First-principles data

WMoS4, two-dimensional crystal, +2% in-plane biaxial strain by DFT-HSE06 -> electron affinity 4.18 eV
PbTiCl3I3, two-dimensional crystal, -0.8% in-plane biaxial strain by DFT-PBEsol -> electron affinity 5.06 eV
ZrS2 (zirconium(IV) sulfide), two-dimensional crystal, uniaxial ε = -1.5% along the shortest lattice translation by WC -> electron affinity 5.40 eV
In3GaSe4, two-dimensional crystal by DFT-PBEsol (remark: doubtful) -> electron affinity 4.38 eV
ZnGeCl6, sheet, on the lattice of ZnGeBr6 by DFT-PBE -> electron affinity 5.59 eV
WSe2 (tungsten diselenide), two-dimensional crystal, in the WS2 lattice by DFT-PBE -> electron affinity 3.45 eV
SnAsSe3, two-dimensional crystal by HSE03 (remark: doubtful: the k-points may have missed a band edge, or a crossing of bands) -> electron affinity 4.41 eV
In4Te2SeS, two-dimensional crystal, uniaxial ε = -1.5% along the shortest lattice translation by r²SCAN+rVV10 (remark: doubtful) -> electron affinity 4.18 eV
Hf3TiS8, sheet, +2% biaxial strain in its plane by DFT-r2SCAN -> electron affinity 5.65 eV
GaSe, sheet by rSCAN -> electron affinity 3.70 eV
Sb4S3Se3, two-dimensional crystal, +1% in-plane biaxial strain by DFT-PBE (remark: doubtful) -> electron affinity 4.65 eV
Sb4SeTe5, two-dimensional crystal, +0.5% in-plane biaxial strain by DFT-PBE -> electron affinity 4.51 eV
GaTe (gallium(II) telluride), two-dimensional crystal, +4% in-plane uniaxial strain perpendicular to the shortest lattice vector by PBEsol+D3 -> electron affinity 3.60 eV
MgAl2S4 (magnesium thioaluminate), two-dimensional crystal by HSE06@PBE -> electron affinity 2.84 eV
MnPS3, sheet, -1.5% biaxial strain in its plane by DFT-PBE -> electron affinity 5.18 eV
AsSbSTe2, sheet, +1.5% biaxial strain in its plane by HSE06@PBE (remark: doubtful: the k-points may have missed a band edge, or a crossing of bands) -> electron affinity 4.74 eV
GeSSe, two-dimensional crystal by DFT-r2SCAN (remark: doubtful) -> electron affinity 5.93 eV
SnSSe, two-dimensional crystal by DFT-HSE06 (remark: doubtful) -> electron affinity 5.30 eV
Ti3S5Se, two-dimensional crystal, in the Hf3S5Se lattice by optB88-vdW (remark: doubtful) -> electron affinity 5.70 eV
Ga4TeSeS2, two-dimensional crystal by r²SCAN+D3(BJ) (remark: doubtful) -> electron affinity 3.90 eV
MoO2, sheet by DFT-HSE06 -> electron affinity 5.75 eV
GeTe (germanium monotelluride), two-dimensional crystal by DFT-PBEsol -> electron affinity 3.48 eV
CdTeMoO6, two-dimensional crystal, +0.5% in-plane biaxial strain by DFT-PBE -> electron affinity 4.60 eV
InGaSe2, two-dimensional crystal, +3% in-plane biaxial strain by HSE06@PBE -> electron affinity 4.25 eV